First-principles data

With r2SCAN, we obtain for In_W in WO₃ (#14) (remark: this charge state isn't settled) an In–O nearest-neighbour bond length for charge +1 of 2.03 Å, an In dopant offset from the lattice site at q = +1 of 0.40 Å, an In–O nearest-neighbour bond length for charge 0 of 2.03 Å, an In dopant offset from the lattice site at q = 0 of 0.48 Å, an In–O nearest-neighbour bond length for charge -3 of 2.07 Å and an In dopant offset from the lattice site at q = -3 of 0.09 Å.